First-principles data

manganese atom replacing zirconium in a free-standing 1T-ZrS<sub>2</sub> monolayer / HSE06 (remark: such sites, shapes and spins missed their lab check) / net spin polarization N_↑ − N_↓ in the +2 charge state 3 μ_B / nearest-neighbour Mn–S distance in charge state +2 2.35 Å / Bader charge of Mn for the defect in charge state +2 1.33 e / net spin polarization N_↑ − N_↓ in the +1 charge state 4 μ_B / nearest-neighbour Mn–S distance in charge state +1 2.37 Å / Bader charge of Mn for the defect in charge state +1 1.32 e
pseudomorphic Fe on TiN(111) with 1 ML O in place of the next N layer / PBEsol (remark: the same calculation in r2SCAN+rVV10 missed its lab check on wetting; an idealized termination) / incremental formation energy per atom of layer 1 vs. unstrained bulk metal (negative values indicate wetting) 2.04 eV / differential formation energy per atom of monolayer 2 (reference: unstrained bulk metal) 0.01 eV / differential formation energy per atom of monolayer 3 (reference: unstrained bulk metal) 0.85 eV / Δγ for the first monolayer, bulk-metal reference 4.22 J m-2 / first-layer binding energy per atom with respect to isolated gas-phase atoms (positive if bound) 3.62 eV